{"compound": "A15 Mo3Ir", "method": "r2SCAN", "DOS near EF (about ±0.4 eV) [states/eV per atom]": 1.009}